Computed values

surface reaction CHCHCHCH(CH)O_ads → CHCHCHCH(C)O_ads + H_ads on single-crystal Mo(111) by RPBE//rev-vdW-DF2 -> forward barrier Ea,fwd, referenced to the adsorbed reactant 0.23 eV